DFT results

Within HSE06, As substituting for Se (3-fold site) in TlHfSe2Cl (P21/m) (1 in 16) is found to have a theoretical widest gap near the Fermi level of 1.356 eV and a theoretical gap between filled and empty levels of 0.000 eV.
LaZnIn (C2/m) was studied in MACE-MPA-0 (machine-learned potential), where its shear modulus (Hill average) equals 27.88 GPa, its Young's modulus (Hill average) equals 70.89 GPa, its Poisson's ratio (Hill average) equals 0.271, its longitudinal speed of sound in a polycrystal equals 3.591 km/s, its transverse speed of sound in a polycrystal equals 2.012 km/s and its elastic Debye temperature equals 226.1 K.
Within HSE06, the (010) surface of AgZnInTe3 (Cm) (4.5 Å film) is found to have a theoretical smallest direct gap of 2.317 eV.
Within r2SCAN, Hf2Pd3Ag (P4mm) is found to have a formation energy of -0.67 eV per atom.
Ga substituting for Si in Pd4Si (Fdd2) (1 in 6) was studied in PBEsol (remark: doubtful), where its substitution energy equals 0.77 eV.
Within r2SCAN, a neutral As vacancy in BaHfAs2 (R-3m) (28-atom cell) is found to have a density of states within about 0.4 eV of the Fermi level of 0.325 states/eV per atom.
Sn_Ag in L1₂-ordered Pt3Ag (1 in 8) was studied in HSE06, where its density of states within about 0.4 eV of the Fermi level equals 0.645 states/eV per atom.
Within PBEsol+DMFT, neutral V_Fe in Hf2Fe3Sn (P63/mmc) (36-atom cell) is found to have a largest lasting moment of a d shell in the paramagnet of 1.360 μB and a largest instantaneous moment of a d shell of 2.158 μB.
RbGeF2Cl (P21/m) was studied in PBEsol (remark: without LO-TO splitting), where its highest zone-center phonon frequency equals 532 cm⁻¹.
Within PET-OMat-S (machine-learned potential), neutral S_Ta (site 1 of 2) in Ta2MoVS8 (Pmm2) (24-atom cell, from the pure elements) (remark: doubtful: it includes the strain energy of another functional's geometry) is found to have a formation energy of 5.84 eV.
Within PBEsol+DMFT, NbMnPt14 (P4/mmm) is found to have a largest lasting moment of a d shell in the paramagnet of 3.652 μB and a largest instantaneous moment of a d shell of 3.768 μB.
Within r2SCAN, PtAuAg2 (R-3m) is found to have a lattice constant a of 2.837 Å, a lattice constant c of 28.73 Å, a density of 15.12 g/cm³, a mean distance to the nearest neighbour of 2.837 Å and a shortest distance between two atoms of 2.837 Å.